First-principles data

| Crystal | Case | Theory | Remark | Result |
|---|---|---|---|---|
| reaction MoO2(acac)2* + H* → MoO2(acac)* + Hacac* on Mo(111) | Hacac: acetylacetone (enol), acac: acetylacetonate | rev-vdW-DF2 | this method puts whole depositions too far uphill | ΔEr (each adsorbed species calculated separately) -0.19 eV |
| Ge(110), with one H on each top Ge atom | etch step (*Ge)(*GeH)2GeH + F(g) → (*Ge)(*GeH)2Ge• + HF(g) (F• taking H), 1.36 nm² cell | HSE06-D3(BJ)//r2SCAN+rVV10 with a ωB97M-V cluster correction | not checked against measurements | overall reaction energy, separated reactants to separated products -2.79 eV; reaction energy to the adsorbed products, referenced to the separated reactants, excluding desorption -2.93 eV; energy of the desorbed gaseous product relative to its adsorbed state 0.14 eV |
| surface dissociation step CH3OH* + * → CH3O* + H* on Hf/N-terminated HfN(100) | - | r2SCAN+rVV10//rev-vdW-DF2 | not checked against measurements | ΔEr (each adsorbed species calculated separately) -1.71 eV |
| (110) surface of silicon with every outermost atom terminated by a single hydrogen atom | etch step (*Si)(*SiH)Si(OH)2 + H2O(g) + NH3(g) → (*Si)Si(OH)3 + *SiH2 + NH3(g) (H2O breaking the Si-Si chain bond, with NH3 as the proton's relay; once the site has reacted with 1 H2O), simulation cell of 1.25 nm² | HSE06-D3(BJ)//r2SCAN+rVV10 | not checked against measurements; other bonds change too | overall reaction energy (isolated reactants to isolated products) -0.19 eV; E(adsorbed products) − E(separated reactants) -0.32 eV; energy required to desorb the volatile reaction product 0.13 eV |
| reaction Ni(CH3N(CH2)CH2CH(CH3)O)(dmap)* → Ni(dmap)* + CH3N(CH2)CH2CH(CH3)O* on Ni(111) | dmap: 1-dimethylamino-2-propoxide | optB88-vdW//rev-vdW-DF2 | this method puts whole depositions too far uphill | ΔEr (each adsorbed species calculated separately) -0.06 eV |
| reaction TiCpCl3* + Si* → TiCpCl2* + SiCl* on Si-terminated TiSi(210) (axes b < c < a) | - | r2SCAN+rVV10//rev-vdW-DF2 | this method puts whole depositions too far uphill | ΔEr (each adsorbed species calculated separately) -0.18 eV |
| amorphous SiOCN with 11% H (modelled as Si40O40N18C10H14) | reaction Si-C + HCl → Si-Cl + H-C of one molecule with one Si-C bond, lowest found in a search over such bonds | r2SCAN+rVV10 | this method missed its lab check on reaction energies; the glass is a bond-switching model | energy of reaction from the separated gas molecule and glass, negative when energetically favored -2.77 eV |
| formation of cyclo[C(CH3)CH(O)CHCCH]* and H* from cyclo[C(CH3)CH(O)CHCHCH]* on the Ir(100) facet | - | r2SCAN+rVV10//rev-vdW-DF2 | not checked against measurements | ΔEr (each adsorbed species calculated separately) 0.20 eV |
| amorphous SiO2 with 4.1 OH per nm² | etch step (*O)3SiF + ClF3(g) → (*O)2SiF2 + *OClF2 (ClF3 breaking the Si-O back bond), at the Si that starts bonded to F at 1.59, O at 1.60, O at 1.61 and O at 1.63 Å, whose 1.63 Å bond breaks, 1.45 nm² cell | rev-vdW-DF2//r2SCAN+rVV10 | not checked against measurements; one patch of a glass that a learned potential made; one site of one small amorphous model; the reference surface relaxed to a lower form; the surface is metastable, as it has a lower form | reaction energy from separated reactants to product at the most favorable site found -2.11 eV |
| surface dissociation step CH3N(CH3)CH2CH2N* + * → CH3N(CH2)CH2CH2N* + H* on Co/Si-terminated CoSi2(110) | - | rev-vdW-DF2 | not checked against measurements | ΔEr (each adsorbed species calculated separately) 0.13 eV |
| the reaction CH3O* → CH3* + O* on Si-terminated Mo5Si3(110) | - | optB88-vdW//rev-vdW-DF2 | not checked against measurements | ΔEr (each adsorbed species calculated separately) -0.95 eV |
| reaction NH3* + F* → NH2* + HF* on Ni/Si-terminated NiSi(010) (axes b < a < c) | - | RPBE//rev-vdW-DF2 | not checked against measurements | ΔEr (each adsorbed species calculated separately) 1.42 eV |
| the reaction Al(CH3CH(CH2)CH3)* → Al* + CH3CH(CH2)CH3* on Al/Ru-terminated RuAl(110) | - | optB88-vdW//rev-vdW-DF2 | this method puts whole depositions too far uphill | ΔEr (each adsorbed species calculated separately) 0.25 eV |
| the reaction CuI* → Cu* + I* on Al-terminated θ-CuAl2(001) precovered with 19.2 H per nm² | 1.46 nm² cell | r2SCAN+rVV10//rev-vdW-DF2 | this method puts whole depositions too far uphill; the layer rearranges into a higher form than its reference, and a lower one may exist | ΔEr (each adsorbed species calculated separately) -0.08 eV |
| amorphous SiBCN with 8% H (modelled as Si28B24N54C8H10) | reaction Si-C + CH3OH → Si-OCH3 + H-C of one molecule with one Si-C bond, at one 1.81 Å bond picked as typical, with the attacked Si bonded to 2 N and 2 C, and the leaving C to 2 B and 2 Si at angles of 81°, 104° and 132° to the bond | rev-vdW-DF2 on r2SCAN+rVV10 geometries | the same calculation in r2SCAN+rVV10 missed its lab check on reaction energies; the glass is a bond-switching model; other bonds change too; this glass's gap and easiest reactions may be those of defects; the attacked bond doesn't fully break | energy of reaction from the separated gas molecule and glass, negative when energetically favored 1.96 eV |
| bond cleavage in adsorbed PF3 yielding PF2* + F* on the Mo/Si termination of tetragonal MoSi2(110) | - | optB88-vdW//rev-vdW-DF2 | not checked against measurements | ΔEr (each adsorbed species calculated separately) 0.22 eV |
| reaction H2O* + O* → 2 OH* on Al/Co-terminated CoAl(110) precovered with 13.2 O per nm² | in-plane cell area 0.91 nm² | rev-vdW-DF2 | not checked against measurements; the surface itself rearranges; the layer rearranges into a higher form than its reference, and a lower one may exist; an adsorbed state may be short-lived; may include a further rebuilding of the surface | ΔEr (each adsorbed species calculated separately) -2.15 eV |
| reaction H2* + Cl* → HCl* + H* on Al-terminated D023-ZrAl3(110) | - | RPBE//rev-vdW-DF2 | not checked against measurements | ΔEr (each adsorbed species calculated separately) 1.29 eV |
| elementary step Mo(NH)I2* → Mo(HI)NI* on β-Mo2N(001) with Mo/N termination | - | RPBE//rev-vdW-DF2 | this method puts whole depositions too far uphill; the program warned about an electronic state | ΔEr (each adsorbed species calculated separately) 2.34 eV |
| the reaction Me-amd* + CH3OH* → HMe-amd* + CH3O* on Co(0001) | HMe-amd: N,N'-dimethylacetamidine, Me-amd: N,N'-dimethylacetamidinate | rev-vdW-DF2 | not checked against measurements | ΔEr (each adsorbed species calculated separately) -0.40 eV |
| CH3CH(CH2)OH(a) → CH3C(CH2)OH(a) + H(a) on the W(110) facet | - | RPBE//rev-vdW-DF2 | not checked against measurements | ΔEr (each adsorbed species calculated separately) -0.49 eV |
| H transfer from adsorbed SiHCl to the Si/Ti-terminated C54-TiSi2(131) surface (unit cell with a < b < c) to give SiCl* and H* | - | optB88-vdW//rev-vdW-DF2 | not checked against measurements | ΔEr (each adsorbed species calculated separately) 0.33 eV |
| H atom transfer from adsorbed CH3CH2CHC to the Al-terminated Ni2Al3(10-11) surface, leaving CH3CHCHC* | - | rev-vdW-DF2 | not checked against measurements | ΔEr (each adsorbed species calculated separately) 0.08 eV |
| the reaction Si2H6* → SiH3SiH2* + H* on Si-terminated PtSi(011) (axes b < a < c) precovered with 3.8 CH3 per nm² | 1.58 nm² cell | RPBE//rev-vdW-DF2 | not checked against measurements | ΔEr (each adsorbed species calculated separately) -1.19 eV |
| borophosphosilicate glass with three B and two P to 14 Si (modelled as Si28B6P4O75) | reaction Si-O + CH3OH → Si-OCH3 + H-O of one molecule with one Si-O bond, at one 1.61 Å bond picked as typical, with the attacked Si bonded to 4 O, and the leaving O to 2 Si at an angle of 137° to the bond | r2SCAN on r2SCAN+rVV10 geometries | the same calculation in r2SCAN+rVV10 missed its lab check on reaction energies; the glass is a bond-switching model | energy of reaction from the separated gas molecule and glass, negative when energetically favored 0.87 eV |
| otherwise clean (10-10)-oriented GaN surface | reaction CH3* + H* → CH4(g) (recombinative desorption) at two top atoms that face each other across a trough (Ga-CH3 and N-H), A = 1.32 nm² per surface cell | HSE06-D3(BJ)//r2SCAN+rVV10 | not checked against measurements | reaction energy with products at infinite separation 1.18 eV; pre-desorption reaction energy (to adsorbed products) 0.88 eV; energy needed to release the adsorbed product into the gas phase 0.30 eV |
| reaction cyclo[CCHCHCHCH]* → cyclo[CCCHCHCH]* + H* on Al/Cu-terminated η2-CuAl(001) (axes b < c < a) | - | optB88-vdW//rev-vdW-DF2 | not checked against measurements | ΔEr (each adsorbed species calculated separately) 0.34 eV |
| amorphous Hf2Si2O5N2 network | reaction Hf-N + H2 → Hf-H + H-N of one molecule with one Hf-N bond, attack at Hf bearing 3 O and 2 N, at one 2.01 Å bond selected for a low-energy TS, leaving N attached to 4 Hf with its other bonds at 96°, 103° and 151° to this one | PBE0-D3(BJ) on r2SCAN+rVV10 geometries | the same calculation in r2SCAN+rVV10 missed its lab check on reaction energies; a learned potential made the glass; other bonds change too; the search is unsure in glasses with a metal; the attacked bond doesn't fully break | energy of reaction from the separated gas molecule and glass, negative when energetically favored -0.43 eV |
| the reaction WOCl4* + Si* → WOCl3* + SiCl* on Si-terminated tetragonal WSi2(112) precovered with 12.1 O per nm² | 1.24 nm² cell | rev-vdW-DF2 | this method puts whole depositions too far uphill; the surface itself rearranges; it may split as it lands; the layer rearranges into a higher form than its reference, and a lower one may exist; an adsorbed state may be short-lived; may include a further rebuilding of the surface | ΔEr (each adsorbed species calculated separately) 0.93 eV |
| CHNH_ads → CH_ads + NH_ads on ScSi(010) (Sc/Si-term., c < a < b) | - | RPBE//rev-vdW-DF2 | not checked against measurements | ΔEr (each adsorbed species calculated separately) -0.16 eV |
| cyclo[CCHCHCHCCHCHCH](ads) → CHCHCCHCHCHCCH(ads) on Rh(100) | - | r2SCAN+rVV10//rev-vdW-DF2 | not checked against measurements | ΔEr (each adsorbed species calculated separately) -1.43 eV |
| unpassivated GaAs(110) surface | etch step (*As)2(*AsF)GaF → the surface without it + GaF(g) (GaF leaving; once the site has reacted with 1 F2), simulation cell of 1.35 nm² | RPBE//r2SCAN+rVV10 | not checked against measurements | energy of reaction to form the isolated products 1.34 eV; energy required to desorb the volatile reaction product 0.37 eV |